Computed values

We ran HSE06 on r2SCAN geometries on an In atom (neighbours O at 2.09, 2.09, 2.14 and 2.30 Å; H at 1.84 Å; nearest metal Ga at 3.14 Å; 1.84 Å from the defect) at an O vacancy holding one H (charge -1; as H on metal; the missing O was bonded to 1 In, 2 Ga and 1 Zn; nearest metals Ga at 2.0 Å, Zn at 2.0 Å, Ga at 2.2 Å, In at 2.4 Å and Zn at 3.3 Å) in InGaZnO₄ in the amorphous state (remark: such values missed their lab check, which had only other elements; a learned potential made the glass; it may ionize in a larger cell; metals trap two of the electrons, and in HSE06 such forms are almost never as stable as charge +1) and found that its ¹¹⁵In nuclear quadrupole coupling constant (C_Q) is -172 MHz and its quadrupole asymmetry parameter η is 0.77.